a free-standing (111) film of 5 cation layers cut from polar orthorhombic (Pca21) HfO2 (polar axis c, with 1 × (3 O replaced by 2 N) on each face per 45 Å² cell) was studied in r2SCAN+rVV10 (remark: not checked against measurements), where its change from the bulk in the spacing between cation layers 1 and 2 (counted from the polarization's positive face) equals -3.4 %, its change from the bulk in the spacing between cation layers 2 and 3 (counted from the polarization's positive face) equals 1.9 % and its change from the bulk in the spacing between cation layers 4 and 5 (counted from the polarization's positive face) equals -2.9 %.

Within r2SCAN, monoclinic (P21/c) HfO2 with La on 12.5% of the cation sites and compensating vacancies on 3.12% of the O sites, with the dopants filling adjacent cation planes in turn, normal to the polar phase's a axis (fully relaxed Hf28La4O62 supercell) is found to have a mean static permittivity (at fixed strain) of 19.6, a lowest principal static permittivity (at fixed strain) of 16.2, a middle principal static permittivity (at fixed strain) of 20.4 and a highest principal static permittivity (at fixed strain) of 22.3.

the H impurity in the coherent twin boundary (Σ3 [1-10](111) symmetric tilt) of FCC Ir (interstitial, 5.21 solute atoms/nm²) was studied in r2SCAN + Landauer transport (remark: this method missed its lab check on pure metals' clean boundaries; the solute hardly binds there; the solute's site lies off the boundary plane; may not be converged), where its specific resistance added to the clean boundary's equals 0.0292 fΩ m², its specific resistance equals 0.127 fΩ m², its mean electron reflection probability equals 19.4 % and its Landauer conductance per area equals 1.525 ×10¹⁵ S/m².

Within PBEsol, the band of the O-H stretch of weakly hydrogen-bonded OH bonded to Si (the lower in wavenumber of 2 such; one mode per cell) at the reacting site after the step Sn-O-H* + HfCl4 → Sn-O-HfCl3* + HCl (earlier: SnCl4 binds at O-H and loses Cl as HCl, then H2O replaces the grafted group's Cl with OH, releasing HCl (three times)) on SiO2(101) (α-cristobalite, 4.9 single silanols/nm²) (lateral cell size 1.6 nm²) (remark: the product may have lower forms) is found to have a mean length of the stretching bonds of 0.981 Å.